Formula; Method; Remark; ΔE_seg (reference: most stable solute site in bulk W, negative = segregation favored) [eV]
B diffusion along the Σ13 (431)[-111] symmetric tilt grain boundary in bcc W; r²SCAN; this method missed its lab check; -3.30